Simulation summary

Calculations on a neutral aluminum vacancy (site 1 of 2) in ScAl$_5$N$_6$ in P31m, No. 157 (36-site supercell, all Δμ = 0 relative to the elemental phases) with MACE-MPA-0+D3(BJ) (machine-learned potential) yield a formation enthalpy of 7.60 eV.
With r2SCAN-L, we obtain for the neutral zirconium self-interstitial in Zr$_4$ZnGa in I422, No. 97 (24-site supercell, all Δμ = 0 relative to the elemental phases) (remark: doubtful: it includes the strain energy of another functional's geometry) a formation enthalpy of 4.10 eV.
With r2SCAN meta-GGA, we obtain for a neutral Ni vacancy (8-fold site) in LaNi3Cu in Imma (30-atom cell, from the pure elements) a formation enthalpy of 0.66 eV.
Calculations on a neutral silicon antisite on the nickel site (next to 8 Ni and 4 Si) in Ni$_5$Ga$_2$Si in I4/mmm, No. 139 (32-site supercell, all Δμ = 0 relative to the elemental phases) with DFT (PBEsol) yield a formation enthalpy of -0.34 eV.
Calculations on a neutral nitrogen antisite on the carbon site in Zr$_4$CuC$_2$N in R$\bar{3}$m, No. 166 (32-site supercell, all Δμ = 0 relative to the elemental phases) with DFT (PBEsol) (remark: doubtful: the cells may differ in a second way, such as a distortion that only some of them made, so their differences needn't come from the stated change) yield a formation enthalpy of -2.10 eV.
With DFT (PBEsol), we obtain for a neutral potassium vacancy in KTiS$_2$ in R3m, No. 160 (28-site supercell, all Δμ = 0 relative to the elemental phases) a formation enthalpy of 0.61 eV.
With DFT (PBEsol), we obtain for a neutral cadmium vacancy (site 2 of 2) in Cd$_3$ZnO$_4$ in Cmmm, No. 65 (32-site supercell, all Δμ = 0 relative to the elemental phases) (remark: doubtful) a formation enthalpy of 3.67 eV.
Calculations on a neutral aluminum vacancy (6-fold site) in Al$_2$O$_3$ in P6$_3$/mmc, No. 194 (40-atom simulation cell, Al-rich chemical potentials) with vdW-DF-C09 (remark: doubtful: it includes the strain energy of another functional's geometry) yield a formation enthalpy of 11.83 eV.
Calculations on a neutral copper antisite on the cobalt site (11-fold site) in Co$_2$PtCu$_4$Al$_3$ in P3m1, No. 156 (30-site supercell, all Δμ = 0 relative to the elemental phases) with r2SCAN+rVV10 yield a formation enthalpy of -0.55 eV.
Calculations on the neutral aluminum self-interstitial in Y$_4$Al$_4$O$_{11}$ in Pm, No. 6 (38-site supercell, all Δμ = 0 relative to the elemental phases) with HSE06 hybrid DFT yield a formation enthalpy of 7.96 eV.
Calculations on a neutral oxygen vacancy in La$_6$In$_2$NO in Fm$\bar{3}$m, No. 225 (40-site supercell, all Δμ = 0 relative to the elemental phases) with DFT (PBEsol) yield a formation enthalpy of 6.72 eV.
With r2SCAN meta-GGA, we obtain for a neutral oxygen vacancy (site 1 of 4) in NaAuS$_2$O$_8$ in P2$_1$/c, No. 14 (48-site supercell, all Δμ = 0 relative to the elemental phases) a formation enthalpy of 2.43 eV.
Calculations on a neutral aluminum vacancy in Ti$_2$MnFeRh$_2$Al$_2$ in P$\bar{4}$m2, No. 115 (32-site supercell, all Δμ = 0 relative to the elemental phases) with SevenNet-0 (machine-learned potential) yield a formation enthalpy of 2.82 eV.
With DFT-LDA, we obtain for a neutral Cu-on-In antisite (12-fold site) in YCuIn5 in P4/mmm (28-atom cell, from the pure elements) (remark: doubtful) a formation enthalpy of 0.58 eV.
With mBEEF, we obtain for a neutral phosphorus antisite on the sodium site in Na$_2$TlPS$_4$ in I$\bar{4}$2m, No. 121 (32-site supercell, all Δμ = 0 relative to the elemental phases) (remark: doubtful: it includes the strain energy of another functional's geometry) a formation enthalpy of 5.09 eV.
With DFT (PBEsol), we obtain for a neutral aluminum antisite on the nickel site in CoNiAl$_6$ in R3m, No. 160 (32-site supercell, all Δμ = 0 relative to the elemental phases) a formation enthalpy of -1.01 eV.
With vdW-DF-cx, we obtain for a neutral strontium vacancy (8-fold site) in Sr$_2$Au$_2$Al in C2/m, No. 12 (30-site supercell, all Δμ = 0 relative to the elemental phases) (remark: doubtful: it includes the strain energy of another functional's geometry) a formation enthalpy of 2.70 eV.
With r2SCAN meta-GGA, we obtain for a neutral scandium vacancy (5-fold site) in Sc$_8$As$_3$PTe$_3$ in R$\bar{3}$m, No. 166 (30-site supercell, all Δμ = 0 relative to the elemental phases) a formation enthalpy of 2.19 eV.
Calculations on a neutral zinc antisite on the vanadium site in VRu$_2$Zn in Fm$\bar{3}$m, No. 225 (32-site supercell, all Δμ = 0 relative to the elemental phases) with r2SCAN+SOC yield a formation enthalpy of 1.48 eV.
Calculations on a neutral magnesium vacancy (site 3 of 3) in Mg$_3$CdZn$_3$O$_7$ in Cm, No. 8 (28-site supercell, all Δμ = 0 relative to the elemental phases) with DFT (PBEsol) yield a formation enthalpy of 8.15 eV.
Calculations on a neutral La vacancy (next to 3 Sb and 3 Te) in La6BiSb3Te2 in P-1 (36-atom cell, from the pure elements) with DFT (PBEsol) yield a formation enthalpy of 3.31 eV.
With DFT-LDA, we obtain for a neutral tellurium antisite on the thallium site (next to 12 Te and 2 Tl) in Tl$_2$SnTe$_5$ in Fmmm, No. 69 (32-site supercell, all Δμ = 0 relative to the elemental phases) (remark: doubtful: it includes the strain energy of another functional's geometry) a formation enthalpy of 1.57 eV.
Calculations on a neutral Si vacancy (site 3 of 7) in Ge3Si13 in P1 (32-atom cell, Si-rich) with HSE06 hybrid DFT (remark: doubtful: it includes the strain energy of another functional's geometry) yield a formation enthalpy of 4.00 eV.
With DFT-LDA, we obtain for a neutral phosphorus vacancy (next to 2 Ga and 2 In) in In$_3$GaP$_4$ in P$\bar{4}$m2, No. 115 (32-site supercell, all Δμ = 0 relative to the elemental phases) (remark: doubtful: it includes the strain energy of another functional's geometry) a formation enthalpy of 2.92 eV.
Calculations on a neutral Fr-on-Rb antisite in Fr2RbBiF6 in Fm-3m (40-atom cell, from the pure elements) with HSE06 hybrid DFT (remark: doubtful: it includes the strain energy of another functional's geometry) yield a formation enthalpy of 0.98 eV.
With HSE06 hybrid DFT, we obtain for a neutral S vacancy (site 5 of 8) in MgCd4Zn3S8 in Pm (32-atom cell, from the pure elements) (remark: doubtful: it includes the strain energy of another functional's geometry) a formation enthalpy of 2.70 eV.
With r2SCAN meta-GGA, we obtain for a neutral hafnium vacancy (5-fold site) in HfSnS$_3$Te in Cm, No. 8 (24-site supercell, all Δμ = 0 relative to the elemental phases) (remark: doubtful: it includes the strain energy of another functional's geometry) a formation enthalpy of 6.52 eV.
With DFT-LDA, we obtain for a neutral silver antisite on the aluminum site (site 1 of 3) in AgCu$_4$Al$_3$ in Pmma, No. 51 (32-site supercell, all Δμ = 0 relative to the elemental phases) (remark: doubtful: it includes the strain energy of another functional's geometry) a formation enthalpy of 0.50 eV.
With AM05, we obtain for a neutral gallium antisite on the ruthenium site in MgSc$_4$RuGa$_2$ in R$\bar{3}$m, No. 166 (32-site supercell, all Δμ = 0 relative to the elemental phases) (remark: doubtful: it includes the strain energy of another functional's geometry) a formation enthalpy of -0.61 eV.
With DFT-LDA, we obtain for a neutral mercury vacancy (site 2 of 3) in Hg$_3$ZnSe$_2$Te$_2$ in Pm, No. 6 (32-site supercell, all Δμ = 0 relative to the elemental phases) a formation enthalpy of 0.82 eV.
With PET-OMat-S (machine-learned potential), we obtain for a neutral selenium vacancy (site 2 of 7) in HfZr$_4$Se$_7$Te$_3$ in P3m1, No. 156 (45-site supercell, all Δμ = 0 relative to the elemental phases) (remark: doubtful: it includes the strain energy of another functional's geometry) a formation enthalpy of 3.09 eV.
Calculations on a neutral Ag vacancy in AgCu3 in P4/mmm (32-atom cell, Cu-rich) with optB86b-vdW (remark: doubtful: it includes the strain energy of another functional's geometry) yield a formation enthalpy of 1.07 eV.